Simulation summary

According to optB88-vdW//rev-vdW-DF2, the reaction CH2CH* → CH2* + CH* on Si-terminated Mo5Si3(110) (remark: not checked against measurements) has an energy change of the surface reaction, each species adsorbed on its own of -0.04 eV.